monoclinic O4VW (P21/c), ε_biax = +0.8% in the (010) plane / PET-OMat-S (machine-learned potential) / strain energy 1.196 meV/atom / average in-plane normal stress (+ tensile, − compressive) 2.122 GPa
tetragonal CoFe2Pd (P4/mmm), -3.6% strain applied along the [001] axis / SevenNet-l3i5 (machine-learned potential) (remark: doubtful: it relaxed to a cell whose proportions differ from the given one's by over 8%) / strain energy 3.549 meV/atom / longitudinal stress in uniaxial tension (+) or compression (−) -1.899 GPa
Ga2SeS (P3m1), -4.5% biaxial strain in the (0001) plane, other dimensions held / PBE+D3(BJ) / strain energy 42.62 meV/atom / average in-plane normal stress (+ tensile, − compressive) -7.009 GPa
rhombohedral ordered In0.5Ga0.5P0.5Sb0.5 (R3m), -1.5% equibiaxial strain in (0001), other strain components zero / GGA-PBEsol / strain energy 5.276 meV/atom / average in-plane normal stress (+ tensile, − compressive) -2.107 GPa
trigonal S3SeSnW (P3m1), ε_biax = +2% in the (0001) plane / PBE+D3(BJ) (remark: doubtful) / strain energy 7.287 meV/atom
tetragonal GaN3Sc2 (I4/mmm), -1.2% strain applied along the [001] axis / PET-OMat-S (machine-learned potential) / strain energy 1.276 meV/atom / longitudinal stress in uniaxial tension (+) or compression (−) -3.114 GPa
orthorhombic GePbSiSn (Pmm2), ε_biax = +3% in the (001) plane / PET-OMAD-S (machine-learned potential) / strain energy 9.250 meV/atom / average in-plane normal stress (+ tensile, − compressive) 1.667 GPa
R8 Si, ε_biax = +1% in the (0001) plane / SCC-DFTB (tight binding) / strain energy 2.317 meV/atom / average in-plane normal stress (+ tensile, − compressive) 2.026 GPa
hexagonal CoCuGe2Mn2 (P-6m2), +1.6% strain applied along the [1-100] axis / MACE-MPA-0 (machine-learned potential) / strain energy 1.747 meV/atom / longitudinal stress in uniaxial tension (+) or compression (−) 2.598 GPa
trigonal CaMg2Sb2 (P-3m1), ε_biax = -1.5% in the (0001) plane / PET-OMAD-S+D3(BJ) (machine-learned potential) / strain energy 3.879 meV/atom / average in-plane normal stress (+ tensile, − compressive) -1.601 GPa
Pb2HfSnO6 (Pmm2), +2% biaxial strain in the (010) plane, other dimensions held / PET-OMat-S (machine-learned potential) / strain energy 9.997 meV/atom / average in-plane normal stress (+ tensile, − compressive) 5.207 GPa
orthorhombic FeNi9Pt2 (Cmmm), ε_biax = +4.5% in the (001) plane / SevenNet-0 (machine-learned potential) / strain energy 16.93 meV/atom / average in-plane normal stress (+ tensile, − compressive) 4.044 GPa
tetragonal BaO3Ti, ε_biax = +3% in the (100) plane / SevenNet-0 (machine-learned potential) / strain energy 11.73 meV/atom / average in-plane normal stress (+ tensile, − compressive) 4.236 GPa
Li2GaAlO4 (C2/m), +1% biaxial strain in the (001) plane / GGA-PBE / strain energy 1.191 meV/atom / average in-plane normal stress (+ tensile, − compressive) 2.350 GPa
Y3Sc3InN7 (R3m), +1.5% biaxial strain in the (0001) plane, other dimensions held / PET-OMat-S (machine-learned potential) / strain energy 7.515 meV/atom / average in-plane normal stress (+ tensile, − compressive) 5.984 GPa
Cu4NH (P-43m), +1.2% biaxial strain in the (001) plane / GGA-PBEsol / strain energy 0.374 meV/atom / average in-plane normal stress (+ tensile, − compressive) 0.595 GPa
Zn2In2O5 (P63/mmc), +3% biaxial strain in the (0001) plane, other dimensions held / PBEsol+D3 / strain energy 25.38 meV/atom / average in-plane normal stress (+ tensile, − compressive) 9.766 GPa
HfZr2TiO8 (Pm), +3.6% shear strain between [010] and [100] / PET-OMAD-S (machine-learned potential) / strain energy 2.504 meV/atom / τ 2.648 GPa
monoclinic CoNi2Pd (C2/m), +1% strain applied along the [100] axis / PET-OMat-S (machine-learned potential) / strain energy 0.924 meV/atom / longitudinal stress in uniaxial tension (+) or compression (−) 2.445 GPa
tetragonal HfLaNaO6Sn (I-4), -0.8% strain applied along the [110] axis / PET-OMAD-S (machine-learned potential) / strain energy 0.480 meV/atom / longitudinal stress in uniaxial tension (+) or compression (−) -1.705 GPa
MgO, +2% strain applied along the [111] axis / PET-MAD-S 1.6 (machine-learned potential) / strain energy 4.177 meV/atom / longitudinal stress in uniaxial tension (+) or compression (−) 7.136 GPa
trigonal GaN3ScY (P3m1), ε_biax = -2.4% in the (0001) plane / SevenNet-l3i5 (machine-learned potential) / strain energy 16.92 meV/atom / average in-plane normal stress (+ tensile, − compressive) -9.572 GPa
orthorhombic HfO6Si2 (C222), ε_biax = -2.4% in the (100) plane / PET-OMat-S (machine-learned potential) / strain energy 8.699 meV/atom / average in-plane normal stress (+ tensile, − compressive) -3.363 GPa
orthorhombic Nb2Si8TaZr (C222), ε_biax = +3.6% in the (001) plane / PET-OMAD-S (machine-learned potential) / strain energy 42.74 meV/atom / average in-plane normal stress (+ tensile, − compressive) 11.99 GPa
HfZrGe2O8 (I-4), +0.8% biaxial strain in the (001) plane / GGA-PBE / strain energy 1.922 meV/atom / average in-plane normal stress (+ tensile, − compressive) 3.643 GPa
orthorhombic BiHf2KO6 (Pmm2), -1.5% strain applied along the [010] axis / SevenNet-0 (machine-learned potential) / strain energy 1.794 meV/atom / longitudinal stress in uniaxial tension (+) or compression (−) -2.661 GPa
orthorhombic Br4CsKPd (Pmmm), [100], [010] shear strain component = +2.25% / PET-OMat-S (machine-learned potential) / strain energy 0.232 meV/atom / τ 0.078 GPa
orthorhombic NbO5Ta (Pmn21), +3% strain applied along the [001] axis / PET-MAD-S 1.6 (machine-learned potential) / strain energy 7.943 meV/atom / longitudinal stress in uniaxial tension (+) or compression (−) 6.011 GPa
Na3ClI2 (P-3m1), +1.5% biaxial strain in the (0001) plane / GGA-PBE / strain energy 0.878 meV/atom / average in-plane normal stress (+ tensile, − compressive) 0.443 GPa
rhombohedral ordered Mg0.2Zn0.8O (R3m), ε_biax = -0.5% in the (0001) plane / SevenNet-0 (machine-learned potential) / strain energy 0.448 meV/atom / average in-plane normal stress (+ tensile, − compressive) -1.161 GPa
anatase TiO2 (I41/amd), +2.4% uniaxial strain along [001] / GGA-PBEsol / strain energy 2.048 meV/atom / longitudinal stress in uniaxial tension (+) or compression (−) 2.470 GPa
TaAs (I41md), -1% biaxial strain in the (001) plane / GGA-PBE / strain energy 3.459 meV/atom / average in-plane normal stress (+ tensile, − compressive) -3.099 GPa